DFT results

We ran DFT (r2SCAN) on Ca2Pd6Ga [C2/m] and found that its electronic density of states near the Fermi level (within about 0.2 eV) is 0.326 states/eV per atom.
We ran rVV10 on SbBSe [R-3m, rhombohedral] ((0001) plane strained biaxially by +3%) and found that its electronic density of states near the Fermi level (within about 0.2 eV) is 0.152 states/eV per atom, its elastic strain energy is 16.29 meV per atom and its average in-plane stress (tensile positive) is 4.101 GPa.
We ran DFT-PBEsol on MoPt2 [Immm, orthorhombic] ((010) plane strained biaxially by +2%) and found that its electronic density of states near the Fermi level (within about 0.2 eV) is 0.607 states/eV per atom, its Fermi-surface average of vF is 5.188 10⁵ m/s, its elastic strain energy is 15.25 meV per atom and its average in-plane stress (tensile positive) is 7.784 GPa.
We ran SOGGA on Ti6ZnSn [P4/mmm, tetragonal] ((001) plane strained biaxially by -0.75%) and found that its electronic density of states near the Fermi level (within about 0.2 eV) is 1.051 states/eV per atom.
We ran DFT (r2SCAN) on ZrGa [Cmcm] and found that its electronic density of states near the Fermi level (within about 0.2 eV) is 0.550 states/eV per atom and its Fermi-surface average of vF is 4.455 10⁵ m/s.
We ran DFT-PBEsol on Ta4FeIr3 [I4/mmm, tetragonal] and found that its electronic density of states near the Fermi level (within about 0.2 eV) is 0.879 states/eV per atom, its VRH shear modulus G is 90.43 GPa, its isotropic Young's modulus in the Voigt–Reuss–Hill (VRH) scheme is 245.3 GPa, its C11 is 343.9 GPa, its C12 is 259.2 GPa and its C13 is 228.5 GPa.
We ran DFT (r2SCAN) on Ag9Cu [P4/m] (-3% biaxial strain in the (100) plane) and found that its electronic density of states near the Fermi level (within about 0.2 eV) is 0.261 states/eV per atom, its elastic strain energy is 11.50 meV per atom and its average in-plane stress (tensile positive) is -3.894 GPa.
We ran BEEF-vdW on Co5Pt2 [C2/m, monoclinic] and found that its electronic density of states near the Fermi level (within about 0.2 eV) is 1.004 states/eV per atom, its spin polarization near the Fermi level is -73.21 % and its maximum spin magnetic moment on a single atom is 1.757 μ_B.
When V4FeSe4 [I4/m] is calculated with DFT-PBEsol, the electronic density of states near the Fermi level (within about 0.2 eV) is 0.711 states/eV per atom, the spin polarization near the Fermi level is -0.44 % and the maximum spin magnetic moment on a single atom is 1.435 μ_B.
When CuZnAs [P63mc] is calculated with revTPSS, the electronic density of states near the Fermi level (within about 0.2 eV) is 0.087 states/eV per atom.
We ran DFT-PBEsol on Ti2Co [I4/mmm, tetragonal] (+1.2% [110] uniaxial strain) and found that its electronic density of states near the Fermi level (within about 0.2 eV) is 0.894 states/eV per atom, its Fermi-surface average of vF is 2.755 10⁵ m/s, its spin polarization near the Fermi level is 4.93 %, its maximum spin magnetic moment on a single atom is 0.319 μ_B, its elastic strain energy is 1.041 meV per atom and its uniaxial normal stress (compression negative) is 2.033 GPa.
When WMoIr2Co4 [Amm2, orthorhombic] ((001) plane strained biaxially by +0.5%) is calculated with DFT (r2SCAN), the electronic density of states near the Fermi level (within about 0.2 eV) is 0.505 states/eV per atom, the spin polarization near the Fermi level is 12.10 % and the maximum spin magnetic moment on a single atom is 1.192 μ_B.